Simulation summary

Q: What does r2SCAN+rVV10 with HSE06 band edges give for a film of Ba₃In₂O₆(001) [I4/mmm] on Sr₃P₄(100) [Fdd2]?
A: The valence offset (film less substrate) is -1.49 eV and the conduction offset (film less substrate) is -0.878 eV.

Task: estimate the r2SCAN+rVV10 result for a vertical WSe₂/PtSe₂ heterostructure of monolayers.
Answer: binding energy 16.1 meV/Å², spacing 3.54 Å and interface dipole -0.104 eV